Crystal; Space group; System; Functional; Computed band gap [eV]
KReBr6; No. 148; -3% biaxial strain in the (0001) plane; OFR2; 0.00